First-principles data

adsorbed SiHCl3 on Mo(111) by rev-vdW-DF2 (remark: this method missed its lab check on binding energies; some starts fell apart, so it may be short-lived) → harmonic free energy of adsorption at 10 Pa (200 °C) 0.44 eV, harmonic free energy of adsorption at 10 Pa (300 °C) 0.67 eV, harmonic free energy of adsorption at 10 Pa (400 °C) 0.90 eV